{"formula": "tetragonal Sr2CoHfO6", "sg": "P4/mmm", "xc": "r2SCAN+U", "unsigned on-site spin magnetic moment (Co, w/ SOC) [Bohr magnetons]": 2.49, "total spin mag. moment incl. SO coupling [μB per formula unit]": 3.00}
{"formula": "tetragonal Rb3Pa2S5Cl2", "sg": "I4/mmm", "xc": "r2SCAN+rVV10", "unsigned on-site spin magnetic moment (Pa, w/ SOC) [Bohr magnetons]": 0.38}
{"formula": "V2Te3", "sg": "C2/m", "xc": "r2SCAN+rVV10", "unsigned on-site spin magnetic moment (V, w/ SOC) [Bohr magnetons]": 2.18}
{"formula": "tetragonal In2TaCl6", "sg": "I4/mmm", "xc": "r2SCAN+rVV10", "unsigned on-site spin magnetic moment (Ta, w/ SOC) [Bohr magnetons]": 0.50}
{"formula": "trigonal CoFeSbO6", "sg": "P-31c", "xc": "r2SCAN+U", "unsigned on-site spin magnetic moment (Co, w/ SOC) [Bohr magnetons]": 1.04, "unsigned on-site spin magnetic moment (Fe, w/ SOC) [Bohr magnetons]": 4.05, "total spin mag. moment incl. SO coupling [μB per formula unit]": 6.00}
{"formula": "cubic K2YPuO6", "sg": "Fm-3m", "xc": "r2SCAN+U", "unsigned on-site spin magnetic moment (Pu, w/ SOC) [Bohr magnetons]": 1.13}
{"formula": "monoclinic K2USb2Se6", "sg": "C2/m", "xc": "r2SCAN+rVV10", "unsigned on-site spin magnetic moment (U, w/ SOC) [Bohr magnetons]": 1.85}
{"formula": "Zn3Mn2Ta6O20", "sg": "P1", "xc": "r2SCAN+U", "unsigned on-site spin magnetic moment (Mn, w/ SOC) [Bohr magnetons]": 4.14}
{"formula": "tetragonal MnIrPtAl", "sg": "I-4m2", "xc": "r2SCAN", "unsigned on-site spin magnetic moment (Mn, w/ SOC) [Bohr magnetons]": 3.84}
{"formula": "Tl2Pu2TeSe6", "sg": "C2/m", "xc": "r2SCAN+rVV10", "unsigned on-site spin magnetic moment (Pu, w/ SOC) [Bohr magnetons]": 4.63, "total spin mag. moment incl. SO coupling [μB per formula unit]": 9.70}
{"formula": "tetragonal GdNpO4", "sg": "P4/mmm", "xc": "r2SCAN+U", "unsigned on-site spin magnetic moment (Gd, w/ SOC) [Bohr magnetons]": 6.84, "unsigned on-site spin magnetic moment (Np, w/ SOC) [Bohr magnetons]": 1.81, "total spin mag. moment incl. SO coupling [μB per formula unit]": 8.85}
{"formula": "Ra2La2Mn4O11", "sg": "Cmmm", "xc": "r2SCAN+U", "unsigned on-site spin magnetic moment (Mn, w/ SOC) [Bohr magnetons]": 3.31}
{"formula": "monoclinic Tl2Pb3USe6", "sg": "C2/m", "xc": "r2SCAN+rVV10", "unsigned on-site spin magnetic moment (U, w/ SOC) [Bohr magnetons]": 1.88}
{"formula": "Ag3NpCl7", "sg": "Cm", "xc": "r2SCAN+U", "unsigned on-site spin magnetic moment (Np, w/ SOC) [Bohr magnetons]": 2.75}
{"formula": "AmI4", "sg": "P-1", "xc": "r2SCAN+rVV10", "unsigned on-site spin magnetic moment (Am, w/ SOC) [Bohr magnetons]": 5.90, "total spin mag. moment incl. SO coupling [μB per formula unit]": 5.89}
{"formula": "tetragonal Tl4UTe5", "sg": "I4/m", "xc": "r2SCAN+rVV10", "unsigned on-site spin magnetic moment (U, w/ SOC) [Bohr magnetons]": 1.89, "total spin mag. moment incl. SO coupling [μB per formula unit]": 1.63}
{"formula": "trigonal Cs3LiPu2Br9", "sg": "P-3m1", "xc": "r2SCAN+rVV10", "unsigned on-site spin magnetic moment (Pu, w/ SOC) [Bohr magnetons]": 4.97, "total spin mag. moment incl. SO coupling [μB per formula unit]": 10.71}
{"formula": "hexagonal Sc2Fe3Pt", "sg": "P63/mmc", "xc": "r2SCAN", "unsigned on-site spin magnetic moment (Sc, w/ SOC) [Bohr magnetons]": 0.52, "unsigned on-site spin magnetic moment (Fe, w/ SOC) [Bohr magnetons]": 2.76, "unsigned on-site spin magnetic moment (Pt, w/ SOC) [Bohr magnetons]": 0.32, "total spin mag. moment incl. SO coupling [μB per formula unit]": 6.54}
{"formula": "monoclinic MnGa2I8", "sg": "C2/m", "xc": "r2SCAN+U+rVV10", "unsigned on-site spin magnetic moment (Mn, w/ SOC) [Bohr magnetons]": 4.61}
{"formula": "NaLiPaTe3", "sg": "Cmcm", "xc": "r2SCAN+rVV10", "unsigned on-site spin magnetic moment (Pa, w/ SOC) [Bohr magnetons]": 0.98}
{"formula": "rhombohedral K4Ac3PaSe8", "sg": "R-3m", "xc": "r2SCAN+rVV10", "unsigned on-site spin magnetic moment (Pa, w/ SOC) [Bohr magnetons]": 1.30}
{"formula": "KBiCu2F8", "sg": "I422", "xc": "r2SCAN", "unsigned on-site spin magnetic moment (Cu, w/ SOC) [Bohr magnetons]": 0.75}
{"formula": "tetragonal Rh2NbSn", "sg": "I4/mmm", "xc": "r2SCAN", "unsigned on-site spin magnetic moment (Rh, w/ SOC) [Bohr magnetons]": 0.16, "unsigned on-site spin magnetic moment (Nb, w/ SOC) [Bohr magnetons]": 0.20, "total spin mag. moment incl. SO coupling [μB per formula unit]": 0.57}
{"formula": "orthorhombic Na3NpO4", "sg": "Fmmm", "xc": "r2SCAN", "unsigned on-site spin magnetic moment (Np, w/ SOC) [Bohr magnetons]": 1.57}
{"formula": "monoclinic K3CaPu2O6", "sg": "C2/m", "xc": "r2SCAN+U", "unsigned on-site spin magnetic moment (Pu, w/ SOC) [Bohr magnetons]": 3.86, "total spin mag. moment incl. SO coupling [μB per formula unit]": 8.70}
{"formula": "GdTiSbO6", "sg": "P312", "xc": "r2SCAN", "unsigned on-site spin magnetic moment (Gd, w/ SOC) [Bohr magnetons]": 6.85, "total spin mag. moment incl. SO coupling [μB per formula unit]": 6.97}
{"formula": "monoclinic Tl2Cr2SiTe6", "sg": "C2/m", "xc": "r2SCAN+rVV10", "unsigned on-site spin magnetic moment (Cr, w/ SOC) [Bohr magnetons]": 3.13}
{"formula": "MgHfCoIr", "sg": "F-43m", "xc": "r2SCAN", "unsigned on-site spin magnetic moment (Co, w/ SOC) [Bohr magnetons]": 1.24}
{"formula": "Na2EuInSb2", "sg": "Pmc21", "xc": "r2SCAN+rVV10", "unsigned on-site spin magnetic moment (Eu, w/ SOC) [Bohr magnetons]": 6.85}
{"formula": "orthorhombic YbPt2Si", "sg": "Pnma", "xc": "r2SCAN", "unsigned on-site spin magnetic moment (Yb, w/ SOC) [Bohr magnetons]": 0.30}
{"formula": "monoclinic Tl3CmS3", "sg": "P21/m", "xc": "r2SCAN+rVV10", "Cm spin moment magnitude (with SOC) [Bohr magnetons]": 6.48}
{"formula": "NaCm2F9", "sg": "Cc", "xc": "r2SCAN", "Cm spin moment magnitude (with SOC) [Bohr magnetons]": 5.44, "total spin mag. moment incl. SO coupling [μB per formula unit]": 11.62}